{"compound": "InPd2Sr", "space_group": "R-3m", "system": "(11-20) facet, film 11.5 angstroms in thickness", "method": "r2SCAN+SOC", "density of states within about 0.2 eV of the Fermi level [states/eV per atom]": 0.532}
{"compound": "SrS2O6", "system": "Cl substituting for S in a sheet, 12.5% Cl", "method": "GGA-PBEsol", "electron affinity [eV]": 5.07}
{"compound": "SnAg2Se3", "space_group": "Imm2", "system": "(010) facet, film 6.3 angstroms in thickness", "method": "r²SCAN", "surface energy [J/m²]": 0.22}
{"compound": "Al5Ga3N4P4", "space_group": "P1", "method": "LMBJ", "hole mass (harmonic mean over directions) [m_e]": 0.512}
{"compound": "Mo2SrS6", "space_group": "C2/m", "method": "HSE", "calculated band gap [eV]": 1.12}
{"compound": "Rb3MnH5", "space_group": "I4/mcm", "system": "neutral H vacancy (1-fold site), 36-atom cell", "method": "r²SCAN", "remark": "not the ground state", "largest spin moment on one atom [μB]": 3.673}
{"compound": "AuFeSb4", "space_group": "P2/m", "system": "(110) facet, film 12.5 angstroms in thickness", "method": "GGA-PBEsol", "density of states within about 0.2 eV of the Fermi level [states/eV per atom]": 0.396}
{"compound": "tetragonal perovskite RuSrO3", "space_group": "I4/mcm", "method": "vdW-DF", "density of states within about 0.4 eV of the Fermi level [states/eV per atom]": 0.529, "spin polarisation near the Fermi level [%]": -20.31, "largest spin moment on one atom [μB]": 1.179, "observed": "RuSrO3 (perovskite, Pnma): ordered moment = 1.4 μB (for Ru, neutron diffraction)"}
{"compound": "AlTi2C MAX phase", "system": "F replacing C, 1-in-8 replacement", "method": "DFT-LDA", "remark": "doubtful: it includes the strain energy of another functional's geometry", "substitution energy [eV]": -1.61}
{"compound": "Hf3CdHg2Ga6", "space_group": "C2/m", "method": "r²SCAN", "density [g/cm³]": 11.26, "mean distance to the nearest neighbour [Å]": 2.906, "lattice constant a [Å]": 10.02, "lattice constant b [Å]": 6.003, "lattice constant c [Å]": 7.204, "β of the conventional cell [°]": 93.27}
{"compound": "AlTi3O", "space_group": "Cmcm", "method": "r²SCAN", "formation energy [eV per atom]": -1.40}
{"compound": "PtCoF6", "space_group": "R-3", "system": "Cr replacing Co, 1-in-4 replacement", "method": "WC", "net spin moment of the cell [μB]": 11, "largest spin moment on one atom [μB]": 2.654}
{"compound": "Ni4YbP2", "space_group": "P42/mnm", "system": "(001) facet, film 8.8 angstroms in thickness", "method": "MACE-MPA-0 (machine-learned potential)", "surface energy [J/m²]": 1.85}
{"compound": "AgLaOSe", "space_group": "P4/nmm", "system": "(100) facet, film 10.2 angstroms in thickness", "method": "HSE", "ionization energy [eV]": 4.09}
{"compound": "ordered InP0.125As0.75Sb0.125", "space_group": "Fmm2", "system": "neutral In vacancy defect (next to 3 As and 1 Sb), relative to the pure elements, supercell of 32 atoms", "method": "r²SCAN", "remark": "doubtful", "formation energy [eV]": 3.34}
{"compound": "KLaFe2O6", "space_group": "P4/mmm", "system": "neutral La-on-K antisite, 40-atom cell", "method": "PBEsol+DMFT", "largest lasting moment of a d shell in the paramagnet [μB]": 3.893, "largest instantaneous moment of a d shell [μB]": 4.035}
{"compound": "Nb2Cr3C2", "space_group": "C2/m", "method": "GGA-PBEsol", "transverse speed of sound in a polycrystal [km/s]": 4.175, "elastic Debye temperature [K]": 628.1}
{"compound": "Ag3SbTe4", "space_group": "Pmn21", "system": "Si replacing Sb, 1-in-4 replacement", "method": "GGA-PBEsol", "substitution energy [eV]": -0.50}
{"compound": "Bi2Ni3Te2", "space_group": "C2/m", "system": "(110) facet, film 11.3 angstroms in thickness", "method": "DFT-LDA", "work function [eV]": 4.63}
{"compound": "Sc6ZrSe8", "space_group": "I4/mmm", "system": "neutral Se vacancy (6-fold site), 30-atom cell, from the pure elements", "method": "HSE", "remark": "doubtful: it includes the strain energy of another functional's geometry", "formation energy [eV]": 3.87}
{"compound": "Ga2BaO4", "space_group": "Fd-3m", "method": "MACE-MPA-0 (machine-learned potential)", "volume [Å³ per atom]": 14.2}
{"compound": "SmOF", "space_group": "Pnma", "system": "(100) facet, film 6.1 angstroms in thickness", "method": "GGA-PBEsol", "surface energy [J/m²]": 0.94}
{"compound": "Cr3Si-type AlNb3", "system": "Mg replacing Nb, 1-in-24 replacement", "method": "HSE", "density of states within about 0.4 eV of the Fermi level [states/eV per atom]": 0.739}
{"compound": "Al4CuMo", "space_group": "P4/mmm", "system": "(101) facet, film 10.1 angstroms in thickness", "method": "r²SCAN", "density of states within about 0.2 eV of the Fermi level [states/eV per atom]": 0.617}
{"compound": "Ni2HfAs2", "space_group": "P-3m1", "system": "neutral Hf vacancy defect, 30-atom host supercell", "method": "OFR2", "density of states within about 0.4 eV of the Fermi level [states/eV per atom]": 0.623}
{"compound": "In3PAsSb", "space_group": "Pm", "system": "Te replacing As (site 1 of 2), 1-in-4 replacement", "method": "PET-OMat-S+D3(BJ) (machine-learned potential)", "substitution energy [eV]": -0.03}
{"compound": "PdCa3Ba", "space_group": "I4mm", "system": "(100) facet, film 11.4 angstroms in thickness", "method": "GGA-PBEsol", "surface energy [J/m²]": 0.50}
{"compound": "VInCGe", "system": "atomically thin sheet", "method": "DFT-LDA", "density of states within about 0.4 eV of the Fermi level [states/eV per atom]": 0.545}
{"compound": "V2CuF12", "system": "atomically thin sheet", "method": "GGA-PBEsol", "ionization energy [eV]": 8.17}
{"compound": "FrScSe2", "space_group": "P63/mmc", "system": "Bi substituting for Se, 1 in 16", "method": "B1WC", "calculated widest gap near the Fermi level [eV]": 0.805, "calculated gap between filled and empty levels [eV]": 0.000}
{"compound": "Ca5Ge3", "space_group": "I4/mcm", "system": "Pb replacing Ge (8-fold site), 1-in-12 replacement", "method": "rSCAN", "remark": "doubtful: it includes the strain energy of another functional's geometry", "substitution energy [eV]": -0.22}
{"compound": "ZnCd5Se6", "space_group": "P3m1", "system": "neutral Se self-interstitial, 36-atom host supercell", "method": "HSE", "calculated widest gap near the Fermi level [eV]": 1.349, "calculated gap between filled and empty levels [eV]": 1.349}